Computed values

4H-CSi, C vacancy (V(C)), 4H host, defect of charge +2 at the C site having 4 Si atoms 1.89 Å away; r²SCAN (remark: such values missed their lab check); ΔEB(C 1s) relative to the perfect crystal (initial state, mean of 12 atoms 3.1 Å from the defect centre) 1.03 eV
gas-phase reaction [V(NHMe)4]2 → 2 V(NHMe)4; PBE0-D3(BJ) (remark: not checked against measurements; a ground state's spin is unsure); dissociation enthalpy at 298 K 68.1 kJ/mol; reaction entropy at 298 K and 1 bar 237 J/(mol K)
polar orthorhombic (Pca21) HfO2 with Ti on 18.8% of the cation sites, zero pressure, one Hf26Ti6O64 SQS; HSE06; εr^S (static, mean) 28.8; low-frequency dielectric constant along [100], the long axis, at constant strain 22.0; ε22(0), electronic plus ionic, at fixed strain 30.8; clamped static relative permittivity along the polar axis c 33.6
gas-phase reaction SiCl3(CH2CH2CH3) + cyclo[OSiH2OSiH2OSiH2] → SiCl2(CH2CH2CH3)(OSiH2OSiH2OSiH2Cl), second reactant: a molecular model of a siloxane ring of three Si; surface modeled: silica; PBE0-D3(BJ)//ωB97X-D3(BJ) (remark: not checked against measurements); enthalpy of reaction at 298 K -46.8 kJ/mol
the gas-phase ion-pair formation e⁻ + MnCp(NH2) → Mn(NH2)⁺ + Cp⁻ + e⁻; r2SCAN-D4//ωB97X-D3(BJ) (remark: not checked against measurements); thermochemical reaction threshold ΔE(0 K) 8.61 eV
InGaZnO4 (amorphous, low density, 4.75 g/cm³), Zn atom (bonded to 4 O; 2.77 Å from the defect) at interstitial H (charge -1; as H on metal; nearest metals In at 1.8 Å, Ga at 2.7 Å, Zn at 2.8 Å, Ga at 3.1 Å and In at 3.3 Å); r²SCAN (remark: such values missed their lab check; a learned potential made the glass; usually not the lowest form at this charge); ⁶⁷Zn NMR quadrupolar coupling parameter C_Q 36.4 MHz; η (EFG) 0.74
gas-phase reaction ZnCl(NEtMe) → ZnCl(NHMe) + C2H4; ωB97M-V//PBE0-D3(BJ) (remark: not checked against measurements); one-step activation enthalpy at 298 K 275.1 kJ/mol; one-step activation free energy at 298 K and 1 bar 277 kJ/mol; one-step activation free energy at 500 K and 1 bar 277 kJ/mol; one-step activation free energy at 700 K and 1 bar 277 kJ/mol
HfN [Fm-3m], O migration by the interstitial mechanism, at the highest saddle for diffusion in three dimensions, O next to 4 Hf and 2 N, host N displaced off the lattice sites; r²SCAN (remark: rough, from a coarse k-mesh); relaxation volume ΔV_rel 14.7 Å³
alpha-quartz O2Si, O–O complex (O(i)–O(i)), ground-state configuration in each charge state; DD-r2SCAN (remark: not checked against measurements); ΔV_rel (q = -2, EF = EV) 36.8 Å³; V_rel (q = -2, EF = CBM) -4.5 Å³; rate of change of the formation energy with equibiaxial tensile strain in (001), charge -2, Fermi level at the top of the valence band -169 meV/%; minimum ∂E_form/∂ε over orientations, uniaxial tension along [100] with lateral relaxation, charge state -2, Fermi level at Ev -112 meV/%; strain coefficient of the formation energy (tension positive) for uniaxial loading along [100] with free lateral relaxation, most positive over orientations, charge -2, Fermi level at EV -42 meV/%
free-standing HfO2 slab (parent phase: polar orthorhombic Pca21, orientation: (110), cation layers: 5), polar axis [001], no adsorbates; r2SCAN+rVV10 (remark: the same calculation in HSE06 missed its lab check; the k-mesh can miss a band edge); IE from the bulk valence band edge (higher-E_vac face) 6.34 eV; ionisation potential from the bulk valence band maximum at the lower-vacuum-level face 6.25 eV
B4Ir4Y [P4_2/n], r2SCAN-relaxed structure; HSE06; ballistic conductance per unit area across the (001) plane 0.364 ×10¹⁵ S/m²; ballistic conductance per unit area across the (100) plane 0.142 ×10¹⁵ S/m²; ballistic conductance per unit area across the (110) plane 0.146 ×10¹⁵ S/m²; ballistic conductance per unit area across the (101) plane 0.331 ×10¹⁵ S/m²; ballistic conductance per unit area across the (111) plane 0.306 ×10¹⁵ S/m²
amorphous indium gallium zinc oxide with an atomic ratio of In:Ga:Zn = 3:1:2, O atom (bonded to 3 In and 1 Ga; 3.15 Å from the defect) at interstitial H (charge -1; as a hydroxyl; nearest metals Ga at 2.3 Å, In at 2.7 Å, In at 2.7 Å, Zn at 3.1 Å and In at 3.2 Å); r²SCAN (remark: such values missed their lab check; a learned potential made the glass; metals trap two of the electrons, and in HSE06 such forms are almost never as stable as charge +1; includes a lasting rearrangement of the glass); C_Q(¹⁷O) 3.67 MHz; η (EFG) 0.38
pair of neutral H and Cd atoms in vacuum, head-on impact, CM-frame energies, lowest electronic state obtained; scalar-relativistic MP2 (remark: not checked against measurements); minimum interatomic separation R_min in a collision at 1 eV 1.311 angstrom; minimum interatomic separation R_min in a collision at 3 eV 1.171 angstrom; minimum interatomic separation R_min in a collision at 10 eV 0.958 angstrom; minimum interatomic separation R_min in a collision at 30 eV 0.737 angstrom; minimum interatomic separation R_min in a collision at 100 eV 0.517 angstrom; minimum interatomic separation R_min in a collision at 300 eV 0.3503 angstrom
MoBr4* + SiH3* → MoBr3* + SiH3Br* step on the (110) surface of Mo3Si with Si termination; r2SCAN+rVV10//rev-vdW-DF2 (remark: this method puts whole depositions too far uphill); reaction energy E_rxn, non-interacting separate adsorbates -0.51 eV
dissociation of adsorbed AlClI2 into adsorbed AlI2 and an adsorbed Cl atom on Al-terminated γ-TiAl(110); rev-vdW-DF2 (remark: this method puts whole depositions too far uphill); reaction energy E_rxn, non-interacting separate adsorbates 0.09 eV
a single Rh adatom on bare θ-TaN(0001), ending in Ta; rev-vdW-DF2; shortest distance to an Ta atom at the most stable adsorption site 2.52 angstrom; adatom z coordinate at its ground-state site, with the clean surface's topmost atom at z = 0 1.88 angstrom; Bader charge in the most favourable adsorption site -0.84 e; adatom local spin magnetic moment, magnitude, by Hirshfeld analysis at the energetically most favourable site 0.00 μB
Si(100)-(2×1), with one F on each dimer atom, etch step (*Si)2(*SiF)SiF + MeOH(g) → (*Si)2(*SiF)Si(OCH3) + HF(g) (MeOH replacing F), 1.18 nm² cell; HSE06-D3(BJ)//r2SCAN+rVV10 (remark: its k-points omit Γ, so the gap may be too wide); calculated HOMO–LUMO gap of the thin slab before the step, including surface states 1.88 eV; E_HOMO (slab, before reaction, vs. vacuum) -7.13 eV; slab LUMO energy vs. vacuum before the reaction step -5.25 eV; calculated electronic band gap of the thin slab in the transition structure, with surface states included 1.88 eV; calculated HOMO–LUMO gap of the thin slab after the step (including surface states, any gaseous product removed) 1.88 eV; slab HOMO energy vs. vacuum after reaction, with any gas-phase product removed -6.63 eV
the reaction Ru(EtCp)(dmpd)* + O* → Ru(CH3C(CH)CHC(CH2)CH3)(EtCp)* + OH* on Ru(0001), dmpd: 2,4-dimethylpentadienyl; harmonic transition-state theory on RPBE//rev-vdW-DF2 (remark: an adsorbed state has a lower form, perhaps behind a barrier); 200 °C forward rate constant per site at unit coverages, log10(k/s⁻¹) 1.0; 300 °C forward rate constant per site at unit coverages, log10(k/s⁻¹) 3.1; 400 °C forward rate constant per site at unit coverages, log10(k/s⁻¹) 4.6
gaseous RhS, name: rhodium monosulfide; binary-encounter-Bethe (BEB) theory on Hartree-Fock orbitals with an ωB97M-V threshold (remark: not checked against measurements; Hartree-Fock's electronic state may differ from DFT's); Maxwellian EII rate coefficient at kT_e = 2 eV 5.9e-16 m³/s; Maxwellian EII rate coefficient at kT_e = 3 eV 3.7e-15 m³/s; Maxwellian EII rate coefficient at kT_e = 5 eV 1.9e-14 m³/s; Maxwellian EII rate coefficient at kT_e = 10 eV 8e-14 m³/s
amorphous Al2O3 with 7.2 OH per nm², reaction [C5H7O2]* + MoCp2H2 → H* + [C5H7O2]MoH(C5H5)2 (MoCp2H2 = bis(cyclopentadienyl)dihydridomolybdenum) at a full inhibitor layer of acetylacetone (enol) (bound by Hacac + OH* → C5H7O2* + H2O; 3.6 per nm²), 1.11 nm² cell; optB88-vdW//r2SCAN+rVV10 (remark: not checked against measurements; from a constrained structure, not a true saddle; one patch of a glass that a learned potential made; the slab has a lower form); ETS relative to the separated reactants 7.88 eV; energy barrier with respect to the adsorbed state 8.69 eV
V_O defect in the interface region of a-SiO2 on a-InGaZnO4, interface model 2, 2.3 Å into the amorphous InGaZnO4 from interface 1, total charge +2, reaction: H in the O vacancy + H on a nearby anion → the vacancy + H2; r²SCAN (remark: one path at one site in one model; an end point may not be fully relaxed; may include a change elsewhere in the stack; the path dips below its end; the reactants have a lower arrangement; only H's modes are counted, with one too many at the saddle; not checked against measurements); ZPE correction to the forward barrier (H) -0.098 eV; change in forward barrier height due to zero-point energy, deuterated -0.070 eV; ZPVE correction to the reverse reaction barrier with H -0.023 eV; ZPVE correction to the reverse reaction barrier with D -0.016 eV; zero-point energy of the products minus that of the reactants, with hydrogen -0.076 eV; zero-point energy contribution to ΔE of reaction, with deuterium -0.053 eV
SiCl4 on the fluorinated (111) surface of bixbyite Y2O3 carrying 9.3 F atoms per nm², undissociated, 0.52 molecules/nm²; r2SCAN+rVV10 (remark: partly dissociated, with a bond stretched by over 18%; one of several forms of this termination); closest bonding distance of adsorbate Cl to surface Y 2.74 angstrom; closest bonding distance of adsorbate Si to surface O 1.62 angstrom; largest Δr(Si–Cl) upon adsorption 0.390 angstrom
gas-phase reaction Ir(CO)4 → Ir(CO)3 + CO; a collision-limit estimate on ωB97M-V//PBE0-D3(BJ) (remark: not checked against measurements); maximum possible log10 k∞ at 200 °C, k∞ in s⁻¹ 4.9; maximum possible log10 k∞ at 300 °C, k∞ in s⁻¹ 7.3; maximum possible log10 k∞ at 400 °C, k∞ in s⁻¹ 8.9
the third transition state in the aqueous cleavage of the Si-O bond of Si(OSiH3)(OH)2-OSiH3 (a cluster model of SiO2) by HF, 2 further explicit waters, etchant at 1 mol/L, associative path; at this point: Si-O breaks; ωB97M-V/SMD//B3LYP-D4; WBI of the Si–O bond to the leaving group 0.20; intrinsic atomic orbital partial charge on the central silicon atom 1.96 e; IAO atomic charge on the departing O atom -0.88 e
thermal ALD of RuAl on Al-terminated RuAl(100) from Ru(acac)3, then Al(C2H5)3, doses: 10 Pa for 2 s then 100 Pa for 10 s, with 5 s purges, acac: acetylacetonate; a mean-field microkinetic model on rev-vdW-DF2 (worse than guessing on published processes) (remark: this model missed its lab check; the model has no sink for the precursor's carbon, so any that stays limits growth; saturation is unsure, as dense layers rebuild the surface; no growth of RuAl, with solid C favoured; that may be false, as this functional puts deposition too far uphill; not yet steady); net Al GPC at 100 °C 0.00 atoms/nm²; net Ru GPC at 100 °C 0.0054 atoms/nm²
Ge2Mo [Pnma], r2SCAN-relaxed structure, b < a < c; LAK; average Fermi velocity 3.56 ×10⁵ m/s
gas-phase reaction e + C2F5CN → CF3⁺ + CF2CN + 2e, parent molecule: pentafluoropropionitrile; PBE0-D3(BJ)//ωB97X-D3(BJ); thermochemical reaction threshold ΔE(0 K) 12.47 eV
Si–Si bond scission in SiH3-SiH3 (Si cluster model) by aqueous HF2⁻, 1 M etchant, 3 more waters treated explicitly, associative channel; PBE0-D3(BJ)/SMD//B3LYP-D4 (remark: this method missed its lab check; in ωB97M-V/SMD it lies below a neighboring minimum, so is no barrier from that side); G(TS3) − ΣG(isolated reactants) for Si–F bond making with H transfer at 25 °C 96.5 kJ/mol; ΔG‡ of TS4 measured from the separated reactants at 25 °C (step with 2 H transfers) 88.0 kJ/mol
AlN(0001), with NH2 on three in four of the top Al atoms and NH3 on the rest, reaction N-H* + HfCp(NMe2)3 → N-Hf(C5H5)(NMe2)2* + HNMe2 (HfCp(NMe2)3 = (cyclopentadienyl)tris(dimethylamido)hafnium), 1.00 nm² cell; r2SCAN+rVV10 (remark: this method missed its lab check on barriers; the polar slab has an unscreened field; the product isn't quite the equation's); energy barrier with respect to the adsorbed state 2.22 eV; ETS relative to the separated reactants 1.43 eV
Al_Ti in Ti5Si3(0001) (Si/Ti-terminated, site depth 0.2 Å); rev-vdW-DF2 (remark: this method missed its lab check on pure metals); ΔE_sub (Al from Al(s), Ti to Ti(s)) 0.09 eV
solute Ti at the Σ11 (113) [1-10] symmetric tilt boundary of a bcc Mo bicrystal, substitutional (Mo replaced), solute loading 3.04 atoms per nm²; r²SCAN; nearest-neighbor Ti-Mo distance (shortest) 2.65 angstrom; Bader charge of the Ti solute 1.31 e; solute-induced expansion normal to the boundary (relative to the clean boundary) 0.03 angstrom
amorphous indium gallium zinc oxide with an atomic ratio of In:Ga:Zn = 1:2:1, Zn atom (bonded to 4 O; 3.34 Å from the defect) at interstitial H (charge -1; as a hydroxyl; nearest metals Ga at 2.3 Å, In at 2.5 Å, Ga at 2.6 Å, In at 2.8 Å and Ga at 2.9 Å); HSE06 on r2SCAN geometries (remark: such values missed their lab check; a learned potential made the glass; it may ionize in a larger cell; metals trap two of the electrons, and in HSE06 such forms are almost never as stable as charge +1; includes a lasting rearrangement of the glass); ⁶⁷Zn NMR quadrupolar coupling parameter C_Q 20.1 MHz